Simulation summary

According to r²SCAN, tetragonal BOBr (space group I4/m) has a density ρ of 2.72 g/cm³ and an atomisation energy per atom of 5.07 eV atom⁻¹.
According to PBE, CsMn2F6 (space group Fd-3m) has a density ρ of 3.85 g/cm³, an E_hull (compound itself excluded from the hull) of -29 meV per atom, an atomisation energy per atom of 4.29 eV atom⁻¹ and an electronic DOS g(EF) of 0.20 per eV per atom.
At the r²SCAN level, Y5Pd4 (space group Cmcm) shows a density ρ of 6.59 g/cm³, an atomisation energy per atom of 4.89 eV atom⁻¹ and an electronic DOS g(EF) of 0.72 per eV per atom.
According to r²SCAN, hexagonal Zr5Sb3As (space group P63/mcm) has a density ρ of 7.76 g/cm³, an atomisation energy per atom of 5.27 eV atom⁻¹ and an electronic DOS g(EF) of 0.64 per eV per atom.
According to r²SCAN, O3-NaScO2 (spin-paired calculation) has a density ρ of 3.56 g/cm³ and an atomisation energy per atom of 5.81 eV atom⁻¹.
According to r²SCAN, trigonal LiAlS2 (space group P3221) has a density ρ of 2.10 g/cm³ and an atomisation energy per atom of 4.15 eV atom⁻¹.
At the r2SCAN+rVV10 level, CaAl2Se4 (space group Cccm) shows a density ρ of 3.90 g/cm³, an E_hull (compound itself excluded from the hull) of 6 meV per atom and an atomisation energy per atom of 4.32 eV atom⁻¹.
At the PBE level, triclinic FeGa2SiO6 (space group P-1) shows a density ρ of 4.92 g/cm³, an E_hull (compound itself excluded from the hull) of 110 meV per atom, an atomisation energy per atom of 5.20 eV atom⁻¹ and an electronic DOS g(EF) of 0.02 per eV per atom.
At the r²SCAN level, orthorhombic KMnFeSe3 (space group C2221) shows a density ρ of 3.95 g/cm³, an E_hull (compound itself excluded from the hull) of 32 meV per atom and an atomisation energy per atom of 3.62 eV atom⁻¹.
According to r2SCAN+U, MnO (space group P63/mmc) has a density ρ of 5.36 g/cm³ and an E_hull (compound itself excluded from the hull) of 38 meV per atom. When MnO (manganosite, periclase group, Fm-3m) is measured, the density is 5.365 g/cm³.
At the r²SCAN level, La5CoSi4 (space group P-1) shows a density ρ of 5.60 g/cm³, an E_hull (compound itself excluded from the hull) of 98 meV per atom, an atomisation energy per atom of 4.93 eV atom⁻¹ and an electronic DOS g(EF) of 0.70 per eV per atom.
According to r²SCAN, cubic PrPd6Zn (space group Fm-3m) has a density ρ of 10.62 g/cm³, an E_hull (compound itself excluded from the hull) of 88 meV per atom and an electronic DOS g(EF) of 0.50 per eV per atom.